With revPBE, we obtain for ordered Hf₀.₅Zr₀.₅SnO₄ (I-4, #82) a me* of 0.43 m_e.

Calculations on Hf₃Co₃Ge₂Si (P-6, #174) with PBEsol (remark: doubtful) yield a highest spin moment of any atom of 0.137 μ_B.

Calculations on luzonite Al₀.₂₅Ga₀.₇₅As (P-43m, #215) with PW91 yield a ΔEf of -0.39 eV/atom.

Calculations on C_N in magnesium germanium nitride (R-3m, #166) (1 of 14 replaced) with r2SCAN yield a cell spin magnetic moment of 1 μ_B and a highest spin moment of any atom of 0.349 μ_B.

With PBE, we obtain for the (110) surface of W₂Mo (C2/m, #12) (thickness t = 9.0 Å) a surface energy per unit area of 3.58 J/m².

Calculations on antiperovskite Sr₃PbO (Pm-3m, #221) with PBEsol yield a Γ-point frequency of the computational cell's topmost phonon branch of 242.6 cm⁻¹.

With PBEsol, we obtain for the (010) surface of Sn₂SiGe₃ (Cm, #8) (slab thickness 8.4 Å, H-passivated) a nucleus-to-nucleus film thickness excluding hydrogen atoms of 6.365 Å and a d_min (non-H atoms only) of 2.389 Å.

Calculations on FeSbS (P21/c) with PBEsol yield a calculated band gap of 0.56 eV.